DFT results

| Crystal | Space group | Case | Method | Remark | Formation energy with Fermi level in mid gap [eV] |
|---|---|---|---|---|---|
| Ga3InO6 | Cm | substitutional fluorine on the oxygen site (F_O), 2a site at x = 0.99, y = 0, z = 0.68, growth conditions giving the lowest defect formation energy | r2SCAN with HSE06 band edges | The perfect crystal gains by a distortion that a defect or a carrier set off in another calculation, so it is probably unstable at 0 K, and these numbers are for the undistorted form | -1.53 |
| 4H-ZnS | - | hydrogen interstitial defect (H_i), in the growth environment that most promotes this defect | r2SCAN with HSE06 band edges | - | 2.08 |
| GeSiO4 | P3_121 | substitutional aluminum on the silicon site (Al_Si), in the growth environment that most promotes this defect | r2SCAN with HSE06 band edges | further charges may be stable | 0.99 |
| BiSrO2Br | Cmcm | substitutional lead on the bismuth site (Pb_Bi), in the growth environment that most promotes this defect | r2SCAN with HSE06 band edges | - | -0.30 |
| ScYSe3 | C2/m | yttrium vacancy (V_Y), in the growth environment that most promotes this defect | r2SCAN+rVV10 with HSE06 band edges | further charges may be stable | 1.96 |
| BaGeTeO6 | P-6c2 | substitutional antimony on the germanium site (Sb_Ge), in the growth environment that most promotes this defect | r2SCAN with HSE06 band edges | further charges may be stable | -0.26 |
| Ca4CN4 | Pnma | substitutional oxygen on the nitrogen site (O_N), 4c site (0.5, 0.25, 0.62), most favorable growth conditions for this defect | r2SCAN with HSE06 band edges | - | 0.02 |
| MgZn2Te3 | Cc | Zn vacancy, site 4a at 0.0 0.25 0.5, in the growth that favours it most | r2SCAN+rVV10 with HSE06 band edges | further charges may be stable | 0.68 |
| Bi2Mg2Ba | P-3m1 | substitutional potassium on the barium site (K_Ba), in the growth environment that most promotes this defect | r2SCAN+rVV10 with HSE06 band edges | - | -0.16 |
| HfCa6O8 | Fm-3m | oxygen self-interstitial (O_i), in the growth environment that most promotes this defect | r2SCAN with HSE06 band edges | - | 2.11 |
| rock-salt MgSe | Fm-3m | N on Se's site, in the growth that favours it most | r2SCAN with HSE06 band edges | further charges may be stable | 1.56 |
| ZrCu2Te3 | C2/m | copper vacancy (V_Cu), most favourable growth environment for this defect, position 4i, (x, y, z) = (0.29, 0, 0.58) | r2SCAN+rVV10 with HSE06 band edges | - | 0.04 |